First-principles data

Compound	Case	Functional	Remark	Transition level above valence band of amorphous In2O3 (+2/+1) [eV]
extra O atom at an interstitial site near the amorphous HfO₂/amorphous In₂O₃ interface	in a-HfO₂ 2.4 Å from interface 1, nearest neighbours 1 Hf + 2 O when q = +2, 2 Hf + 2 In when q = -2	HISS	one site in one model; the defect moves or rebonds away from this site; its depth differs with its charge; the same calculation in HSE06 missed its lab check	0.89